DFT results

MgLaPd2Zn in I-4m2, neutral Mg-on-Zn antisite, 25-atom cell, from the pure elements
functional: rev-vdW-DF2
remark: doubtful: it includes the strain energy of another functional's geometry
formation energy E_f: 0.18 eV

Ni3Sc2Si in P6_3/mmc, no. 194, neutral Ni-site vacancy, pure-element reservoirs, 36-atom supercell
functional: rev-vdW-DF2
remark: doubtful: it includes the strain energy of another functional's geometry
formation energy E_f: 2.38 eV